Computed values

Task: estimate the r2SCAN ΔSCF result for an O atom (neighbours Zn at 1.85 Å (which has 3 O), In at 2.09 Å (5 O), Zn at 2.10 Å (4 O), Zn at 2.22 Å (4 O); 2.76 Å from the defect) at an O vacancy (charge 0; the missing O was bonded to 2 In and 3 Zn; nearest metals Zn at 1.7 Å, In at 2.0 Å, Zn at 2.2 Å, Zn at 2.6 Å and In at 2.6 Å) in amorphous In-Zn oxide (In:Zn = 1:1) (remark: not checked against measurements; a learned potential made the glass).
Answer: O 1s chemical shift in binding energy, referenced to the average of all O sites in the defect-free film 0.70 eV

Q: What does r2SCAN molecular dynamics give for the recoil ejection of Ge from the surface of clean Si₀.₅Ge₀.₅(100)-p(2×2) surface with buckled dimers (kick along the outward normal to the Ge atom, which has 2 Ge-Ge and 1 Ge-Si bonds to the surface and is outermost, 1.22 nm² cell at 0 K) (remark: not checked against measurements)?
A: The estimated outward kinetic energy of the ejected Ge atom after a recoil of 7.518 eV is 0.22 eV and the estimated outward kinetic energy of the ejected Ge atom after a recoil of 7.964 eV is 0.86 eV.

Q: What does rev-vdW-DF2 give for the SiH adsorbate on the Co/Si-terminated CoSi(100) slab with a pre-existing Si adlayer of 12.8 atoms nm⁻² (in-plane cell area 1.17 nm²) (remark: the surface itself rearranges; the layer rearranges into a higher form than its reference, and a lower one may exist)?
A: The shortest Si-Si bond length at the adsorbate/surface interface is 2.35 Å and the length of the Si–H bond in the adsorbed state is 1.50 Å.

Task: estimate the r2SCAN-D4//ωB97X-D3(BJ) result for the gas-phase reaction of RhCl(CO)₂ with N₂H₄ giving the oxidative-addition product Rh(NH₂)₂Cl(CO)₂ (remark: the same calculation in ωB97M-V missed its lab check on activation energies; spin-contaminated).
Answer: activation enthalpy at 298 K relative to the separated reactants on the singlet surface 11.7 kJ mol⁻¹

Task: estimate the r2SCAN result for Al solute in divanadium nitride (P3̄1m, no. 162) (rich limits from the elemental reference phases or the onset of spontaneous vacancy formation, neglecting secondary compound phases) (remark: not checked against measurements).
Answer: equilibrium activation energy for diffusion by the interstitial mechanism, relative to its most stable site (V-rich limit) 5.71 eV and equilibrium activation energy for diffusion by the interstitial mechanism, relative to its most stable site (N-rich limit) 7.35 eV

Q: What does CCSD(T)//PBE0-D3(BJ) give for the gas-phase reaction TaI5 + SiH4 → TaHI4 + SiH3I (remark: not checked against measurements)?
A: The enthalpy of reaction at 298 K is 31.4 kJ mol⁻¹.

Task: estimate the LAK on r2SCAN geometries result for a Zn atom (bonded to 4 O; to 5 O without the defect; 2.36 Å from the defect) at an O vacancy holding two H (charge 0; as two H on metals; the missing O was bonded to 1 In, 1 Ga and 2 Zn; nearest metals In at 1.9 Å, Zn at 2.4 Å, Zn at 2.4 Å, Ga at 2.7 Å and Zn at 3.4 Å) in amorphous multicomponent oxide with In, Ga and Zn cations in a mole ratio of 1:1:2 (remark: such values missed their lab check; a learned potential made the glass; includes a lasting rearrangement of the glass).
Answer: ⁶⁷Zn quadrupolar coupling constant C_Q -22.9 MHz

Task: estimate the rev-vdW-DF2//r2SCAN+rVV10 result for the reaction Ga(hfac)2* + F* → Ga vacancy + GaF(hfac)2(g) at a top Ga atom (originally bonded to 3 F and 2 O) on fluorinated β-Ga2O3(010), with 11.6 F per nm² (1.37 nm² cell) (remark: not checked against measurements; a state may be metastable; the surface is metastable, as it has a lower form).
Answer: etch product desorption energy 3.02 eV

Task: estimate the ωB97M-V//ωB97X-D3(BJ) result for the gas-phase electron-impact dissociative ionization e + ReOCl → ReO⁺ + Cl + 2e (remark: not checked against measurements; a ground state's spin is unsure).
Answer: reaction threshold energy from thermochemistry at 0 K 13.35 eV

Task: estimate the RPBE result for Ti-site Hf (Hf_Ti) in C54 titanium disilicide (Fddd, no. 70) (remark: not checked against measurements).
Answer: V_rel 6.6 Å3, strain derivative of the formation energy under tensile biaxial strain in the (001) plane -89 meV/% and slope of defect formation energy vs. axial tensile strain, uniaxial stress in the [100] direction -44 meV/%

Task: estimate the ωB97M-V//ωB97X-D3(BJ) result for gaseous HfCp2F2 (name: bis(cyclopentadienyl)difluorohafnium).
Answer: C 2p character of the orbital vacated on vertical ionization 85 %, Hf 5d character of the orbital vacated on vertical ionization 7 %, F 2p character of the orbital vacated on vertical ionization 6 % and root-mean-square radius of the orbital emptied on vertical ionisation 2.5 Å

Task: estimate the DD-r2SCAN result for Pt at an interstitial site (Ptᵢ) in gallium nitride (net magnetization 1 μB (q = +1), 0 μB (q = 0)).
Answer: ΔQ in the one-dimensional configuration coordinate diagram (+1/0) 3.20 amu^½ Å and largest single-atom relaxation between charge states +1 and 0 0.20 Å

Task: estimate the HSE06 on r2SCAN geometries result for an In atom (bonded to 4 O; to 5 O without the defect; 2.65 Å from the defect) at an O vacancy holding two H (charge 0; as two H on metals; the missing O was bonded to 4 In; nearest metals In at 1.9 Å, In at 2.4 Å, In at 2.6 Å, In at 3.5 Å and In at 3.6 Å) in amorphous multicomponent oxide with In, Ga and Zn cations in a mole ratio of 2:1:1 (remark: such values missed their lab check, which had only other elements; a learned potential made the glass; includes a lasting rearrangement of the glass).
Answer: ¹¹⁵In quadrupolar coupling constant C_Q -240 MHz

Q: What does r2SCAN+rVV10//rev-vdW-DF2 give for the reaction Ru(acac)* → Ru* + acac* on Ru/Si-terminated CsCl-type RuSi(110) (acac: acetylacetonate) (remark: the same calculation in rev-vdW-DF2 missed its lab check)?
A: The forward activation barrier from the adsorbed reactant is 1.03 eV.

Q: What does rev-vdW-DF2 give for the reaction SiH2I* → SiHI* + H* on Si-terminated Mo5Si3(110) (remark: this method missed its lab check)?
A: The forward activation barrier from the adsorbed reactant is 0.73 eV.

Q: What does a collision-limit estimate on ωB97M-V//PBE0-D3(BJ) give for the gas-phase reaction BCl3(SMe2) → BCl3 + Me2S (remark: not checked against measurements; at the collision or kT/h limit)?
A: The log10(k∞,max/s⁻¹) at 400 °C is 13.1.

Task: estimate the optB88-vdW//rev-vdW-DF2 result for the reaction CH3OH* → CH2OH* + H* on Mo(111) (remark: not checked against measurements).
Answer: reaction energy with each species adsorbed separately -0.28 eV

Task: estimate the PBE0-D3(BJ)//ωB97X-D3(BJ) result for the gas-phase dissociative electron attachment e⁻ + TaCl(NMe2) → TaCl + NMe2⁻ (remark: not checked against measurements; a ground state's spin is unsure).
Answer: reaction threshold energy from thermochemistry at 0 K 3.90 eV

Task: estimate the ωB97M-V//ωB97X-D3(BJ) result for electron-impact ion-pair formation from gas-phase NbI₂ giving NbI⁺ and I⁻ (remark: not checked against measurements).
Answer: reaction threshold energy from thermochemistry at 0 K 7.52 eV

Q: What does r2SCAN give for a Zn atom (neighbours O at 1.92, 1.95 and 2.03 Å; nearest metal Zn at 2.98 Å; 1.91 Å from the defect) at an O vacancy (charge +1; the missing O was bonded to 2 Ga and 1 Zn; nearest metals Zn at 1.9 Å, Ga at 1.9 Å, Ga at 2.5 Å, Ga at 3.1 Å and Ga at 3.2 Å) in amorphous Ga-Zn oxide (Ga:Zn = 2:1) (remark: not checked against measurements; a learned potential made the glass; the isotropic part lacks core polarization; this form is never the stable one in HSE06)?
A: The Fermi contact term a_iso for ⁶⁷Zn is 129 MHz, the smallest-magnitude principal value of the ⁶⁷Zn hyperfine tensor is 121 MHz, the ⁶⁷Zn hyperfine principal value (intermediate in magnitude) is 124 MHz and the principal ⁶⁷Zn hyperfine coupling constant of largest magnitude is 141 MHz.

Q: What does rev-vdW-DF2 on r2SCAN+rVV10 geometries give for one Ni atom on suspended single-layer 1T-TiS₂ with a closest-spaced pair of V_S, one per face (remark: not checked against measurements; the empty opening is metastable; a trap on the path costs more to leave)?
A: The ΔE‡ for passage through the sheet, relative to the landing site is 1.07 eV.

Q: What does PBE0-D3(BJ) on r2SCAN+rVV10 geometries give for the reaction Si-O + NH3 → Si-NH2 + H-O of one molecule with one Si-O bond in carbon-doped oxide (SiCOH) with one CH3 for every three Si (amorphous Si₃₀C₁₀O₅₅H₃₀ model) (search over bonds of this kind, lowest result) (remark: the same calculation in r2SCAN+rVV10 missed its lab check on reaction energies; the glass is a bond-switching model)?
A: The reaction energy ΔE referenced to the isolated molecule and the bare glass, negative if favorable is -0.25 eV.

Task: estimate the harmonic transition-state theory on rev-vdW-DF2 result for the reaction Rh(cyclo[CCH2CH2CHCHCH2CH2CH])(Cp)* → Rh(Cp)* + cyclo[CCH2CH2CHCHCH2CH2CH]* on Rh(211) (remark: this method missed its lab check on barriers; the barrier may be far too high, as the path may not begin at the reactant's lowest pose; only an estimate, as no saddle converged).
Answer: 200 °C forward rate constant, log10(k/s⁻¹) -0.6, 300 °C forward rate constant, log10(k/s⁻¹) 1.7, 400 °C forward rate constant, log10(k/s⁻¹) 3.3 and log10 of the reverse rate coefficient in s⁻¹ per surface site at 300 °C, for unit coverages of the reacting species -0.3

Q: What does vdW-DF2 give for atomic F adsorbed on Cu(100), with half a layer of Cl in fourfold hollows (c(2×2)) (surface coverage 0.99 /nm²) (remark: not checked against measurements)?
A: The adsorption energy (negative if bound) is -3.23 eV and the binding energy relative to ½ F₂ (negative = more stable than ½ F₂) is -2.32 eV.

Q: What does B2GP-PLYP-D3(BJ)//ωB97X-D3(BJ) give for the gas-phase ion-pair formation e⁻ + GaClBr → GaBr⁺ + Cl⁻ + e⁻ (remark: not checked against measurements)?
A: The reaction threshold energy from thermochemistry at 0 K is 8.09 eV.

Task: estimate the HSE06 on r2SCAN geometries result for an O atom (bonded to 3 In; to 3 In and 1 Zn without the defect; 2.49 Å from the defect) at interstitial H (charge -1; as H on metal; nearest metals Zn at 1.6 Å, In at 1.9 Å, In at 2.9 Å, Zn at 3.1 Å and In at 3.5 Å) in amorphous In-Zn mixed oxide with a molar In-to-Zn ratio of 5:1 (remark: such values missed their lab check; a learned potential made the glass; usually not the lowest form at this charge).
Answer: ¹⁷O quadrupole coupling C_Q (eQV_zz/h) 5.99 MHz

Q: What does ωB97M-V//ωB97X-D3(BJ) give for gaseous Ni(CO)2(NH3) (name: amminedicarbonylnickel)?
A: The Ni 3d character of the orbital vacated on vertical ionization is 75 %, the C 2p character of the orbital vacated on vertical ionization is 9 %, the C 2s character of the orbital vacated on vertical ionization is 6 %, the O 2p character of the orbital vacated on vertical ionization is 5 %, the proportion of the orbital vacated on vertical ionisation lying outside the occupied shells of the free atoms is 5 % and the root-mean-square radius of the orbital emptied on vertical ionisation is 1.2 Å.

Q: What does HSE06-D3(BJ)//r2SCAN+rVV10 give for the reaction O-H* + MoCp2H2 → O-MoH2(C5H5)* + CpH (MoCp2H2 = bis(cyclopentadienyl)dihydridomolybdenum) at a full inhibitor layer of (dimethylamino)trimethylsilane (bound by SiMe3(NMe2) + H* → SiC3H9* + C2H7N; 2.7 per nm²), less one molecule per cell, on amorphous Al₂O₃ surface bearing 7.2 OH groups per nm² (A = 1.11 nm² per cell) (remark: not checked against measurements; one patch of a glass that a learned potential made; the slab has a lower form)?
A: The ETS relative to the separated reactants is 1.44 eV, the energy barrier with respect to the adsorbed state is 2.46 eV, the change in transition-state energy on inhibition, inhibited minus uninhibited, most favourable site on each surface is 0.79 eV, the reaction energy from the separated reactants to the adsorbed products is 0.65 eV and the reaction energy from the separated reactants to the separated products is 0.70 eV.

Task: estimate the r2SCAN result for P on Si's site next to interstitial H in beta-Si3N4 (P63/m) (charge 0, Cs symmetry, local vibrational mode: the highest of 3, mainly a stretch of N-H).
Answer: 1D anharmonic fundamental frequency along this mode 3512 1/cm, anharmonic wavenumber of the first overtone 6890 1/cm, anharmonic v = 0 → 1 transition wavenumber on deuteration (H → D) 2588 1/cm, anharmonic H/D frequency ratio 1.357 and anharmonic frequency shift relative to the harmonic value -3.6 %

Task: estimate the binary-encounter-Bethe (BEB) theory on Hartree-Fock orbitals with an ωB97M-V threshold result for gaseous Cu(vtms) (name: (vinyltrimethylsilane)copper) (remark: not checked against measurements; Hartree-Fock's electronic state may differ from DFT's).
Answer: maximum total electron-impact ionization cross section 18.8 Å² and electron kinetic energy at the ionisation cross-section peak (E_peak) 78 eV

Q: What does r2SCAN+rVV10 give for an unsupported 6-cation-layer (001) slab cleaved from ferroelectric o-HfO₂ (Pca21) (polar axis c, 1×2 cell, with 2 × (OH⁻ added on the positive face and H⁺ added on the negative face), doped with 1 Y for Hf and 1 interstitial H per 52 Å² cell, dopants in the outermost cation layer at the polarization's positive face) (remark: this method missed its lab check; includes a lasting rearrangement of the host with the dopants in the middle)?
A: The Y segregation energy relative to the slab centre (negative if favourable) is -1.336 eV per Y.

Q: What does transition-state theory on RPBE//r2SCAN+rVV10 give for the etch step (*O)2Si(CH3)2 + HF(g) → (*O)SiF(CH3)2 + *OH (HF breaking the Si-O back bond) on a-SiO₂ surface at a coverage of 4.1 Si-CH₃ nm⁻² (fourfold-coordinated Si, initially 1.64/1.65 Å from its O neighbors and 1.84/1.85 Å from its C neighbors, 1.65 Å bond dissociates, 1.45 nm² simulation cell) (remark: r2SCAN+rVV10 missed its lab check on barriers; may include the release of crowding strain; one patch of a glass that a learned potential made; one site of one small amorphous model)?
A: The log₁₀ of the barrier-crossing rate (s⁻¹ per free site) from the gas phase at 25 °C and 1 Torr is -19.5, the log₁₀ of the barrier-crossing rate (s⁻¹ per free site) from the gas phase at 250 °C and 1 Torr is -10.1, the log₁₀ of the barrier-crossing rate (s⁻¹ per free site) from the gas phase at 600 °C and 1 Torr is -5.0 and the log10 of the rate constant in s⁻¹ for reaction from the adsorbed state at 25 °C is -12.6.